RPBE run on regular homopolar Ge-Ge bond near the GeO2/Ge(001) interface, 1.1 Å into the Ge from interface 1, total charge 0, reaction: among the atoms of Ge-Ge + NH3, a step that breaks Ge-Ge, Ge-Ge, Ge-N and N-H and forms Ge-H, Ge-N and Ge-H (remark: one path at one site in one model; a more direct path may be much lower; not checked against measurements) finished: ΔETS vs. neutral site + NH3(g) = 3.53 eV
r2SCAN+rVV10 run on normal Ga-O bond near the interface of a-Al2O3 on a-In3GaZn2O8, 0.4 Å into the amorphous Al2O3 from interface 1, total charge 0, reaction: Ga-O + NH3 → Ga-NH2 + H-O (remark: one path at one site in one model; a doubtful saddle; no saddle lies above both ends; not checked against measurements) finished: ΔETS vs. neutral site + NH3(g) = 1.31 eV
r2SCAN+rVV10 run on normal In-O bond near the interface of a-Al2O3 on a-InGaZnO4, 2.0 Å into the amorphous InGaZnO4 from interface 1, total charge 0, reaction: In-O + NH3 → In-NH2 + H-O (remark: one path at one site in one model; the bonds that change differ from those named; an end point may not be fully relaxed; more than one step, with one saddle converged; not checked against measurements) finished: ΔETS vs. neutral site + NH3(g) = 0.67 eV
HSE06 hybrid DFT run on regular silicon-silicon bond near the interface of SiO2 on Si0.75Ge0.25(001) biaxially strained to match silicon, 1.6 Å into the Si0.75Ge0.25 from interface 1, total charge 0, reaction: Si-Si + NH3 → Si-NH2 + H-Si (remark: one path at one site in one model; the bonds that change differ from those named; not checked against measurements) finished: ΔETS vs. neutral site + NH3(g) = 3.02 eV, final-state energy, EFS, with the bare neutral site and NH3 in the gas phase as the energy zero = 1.33 eV